Calculated properties

| Compound | Space group | Theory | Wavelength (dip in reflectance) [nm] | Reflectance (dip in reflectance) [%] |
|---|---|---|---|---|
| BaNiGa4 | Pmma | r2SCAN | 680 | 54 |
| tetragonal TiRh$_2$Zn | P4/mmm, #123 | r2SCAN | 480 | 48 |